Computed values

With PET-OMat-S (machine-learned potential), we obtain for a neutral iron vacancy (V(Fe)) (site 1 of 6) in orthorhombic GaFe14Ge (Cmmm) (32-atom cell, from the pure elements) an energy of formation of 2.07 eV.
With PBEsol, we obtain for a neutral iron self-interstitial (Fe(i)) in monoclinic Fe2Y3Ge7 (P2/m) (24-atom cell, from the pure elements) an energy of formation of 1.83 eV.
Calculations on a neutral vanadium vacancy (Vac(V)) in tetragonal Al2VTi (P4/mmm) (36-atom cell, from the pure elements) with PBEsol yield an energy of formation of 1.53 eV.
With r²SCAN, we obtain for a neutral silver vacancy (V(Ag)) (8-fold site) in tetragonal In4Ag3Ba (P4/mmm) (32-atom cell, from the pure elements) an energy of formation of 0.42 eV.
With r2SCAN+SOC, we obtain for neutral antisite arsenic on the nitrogen sublattice (As(N)) (next to 3 Ga and 1 In) in monoclinic Ga3InN2As2 (Pm) (32-atom cell, from the pure elements) (remark: doubtful: it includes the strain energy of another functional's geometry) an energy of formation of -0.99 eV.
With HSE06, we obtain for a neutral titanium vacancy (V(Ti)) (site 2 of 2) in orthorhombic Ti3Ta5C8 (C222) (32-atom cell, from the pure elements) (remark: doubtful: it includes the strain energy of another functional's geometry) an energy of formation of 6.36 eV.
With vdW-DF3-opt2, we obtain for a neutral hydrogen interstitial (H(i)) in hexagonal ZnY4N3 (P63/mmc) (48-atom cell, from the pure elements) (remark: doubtful: it includes the strain energy of another functional's geometry) an energy of formation of -0.36 eV.
Calculations on neutral antisite gallium on the aluminum sublattice (Ga(Al)) (site 1 of 3) in monoclinic Al3GaInP5 (Cm) (30-atom cell, from the pure elements) with PET-OMat-S (machine-learned potential) yield an energy of formation of 0.44 eV.
With HSE06+D3(BJ), we obtain for a neutral gallium vacancy (V(Ga)) (next to 1 Ga and 3 Se) in rhombohedral Ga3InSe3S (R3m) (32-atom cell, from the pure elements) (remark: doubtful: it includes the strain energy of another functional's geometry) an energy of formation of 3.57 eV.
With r²SCAN, we obtain for a neutral Nb vacancy in NbRu3Ni2Al4 (Amm2) (40-atom cell, from the pure elements) an energy of formation of 1.67 eV.
With HSE06, we obtain for a neutral iridium vacancy (V(Ir)) in tetragonal AgIrBa2N (P4/mmm) (30-atom cell, from the pure elements) (remark: doubtful: it includes the strain energy of another functional's geometry) an energy of formation of 2.81 eV.
Calculations on a neutral cobalt vacancy (V(Co)) (site 2 of 4) in rhombohedral Co8ZrSc3 (R3m) (36-atom cell, from the pure elements) with PBEsol yield an energy of formation of 2.20 eV.
Calculations on a neutral yttrium self-interstitial (Y(i)) in tetragonal ZnPd4Y2Si3 (P-4m2) (30-atom cell, from the pure elements) with optPBE-vdW (remark: doubtful: it includes the strain energy of another functional's geometry) yield an energy of formation of 3.58 eV.
Calculations on a neutral selenium vacancy (V(Se)) (site 5 of 6) in triclinic Ga7InTe2Se6 (P1) (32-atom cell, from the pure elements) with rVV10 yield an energy of formation of 2.67 eV.
With AM05, we obtain for a neutral Si vacancy (site 5 of 6) in SnSi6 (C2/m) (42-atom cell, Si-rich) (remark: doubtful: it includes the strain energy of another functional's geometry) an energy of formation of 3.22 eV.
Calculations on neutral antisite aluminum on the copper sublattice (Al(Cu)) in monoclinic AlCdCuS3 (Cm) (36-atom cell, from the pure elements) with SevenNet-l3i5 (machine-learned potential) yield an energy of formation of -0.22 eV.